DFT results

amorphous indium-zinc oxide (1:3 In:Zn), O atom (of a hydroxyl; neighbours Zn at 2.02 Å (which has 4 O), In at 2.23 Å (6 O), In at 2.50 Å (6 O); H at 0.993 Å; 0.99 Å from the defect) at interstitial H (charge +1; as a hydroxyl; nearest metals Zn at 2.1 Å, Zn at 2.4 Å, In at 2.6 Å, In at 2.7 Å and Zn at 2.7 Å) / HSE06 on r²SCAN geometries (remark: such values missed their lab check; a learned potential made the glass; includes a lasting rearrangement of the glass) / C_Q (e²qQ/h) of ¹⁷O -3.86 MHz / EFG asymmetry parameter η 0.71
low-density non-crystalline InGaZnO4 (mass density 5.24 g/cm³), O atom (bonded to 1 In, 2 Ga and 1 Zn; 2.98 Å from the defect) at an O vacancy (charge 0; the missing O was bonded to 1 In, 1 Ga and 1 Zn; nearest metals Ga at 1.5 Å, In at 1.9 Å, Zn at 3.0 Å, Zn at 3.4 Å and Zn at 3.7 Å) / r2SCAN (remark: such values missed their lab check; a learned potential made the glass) / C_Q (e²qQ/h) of ¹⁷O 3.42 MHz / EFG asymmetry parameter η 0.81
amorphous indium-gallium oxide (1:1 In:Ga), O atom (bonded to 3 Ga at 1.83 to 1.88 Å), undefected host, quenched structure no. 2 / r2SCAN (remark: such values missed their lab check; a learned potential made the glass) / C_Q (e²qQ/h) of ¹⁷O 5.98 MHz / EFG asymmetry parameter η 0.31
a-In–Ga–Zn–O with cation ratio In:Ga:Zn = 2:3:1, O atom (bonded to 2 In and 2 Zn at 1.96 to 2.20 Å), undefected host, quenched structure no. 1 / HSE06 on r²SCAN geometries (remark: such values missed their lab check; a learned potential made the glass) / C_Q (e²qQ/h) of ¹⁷O -2.08 MHz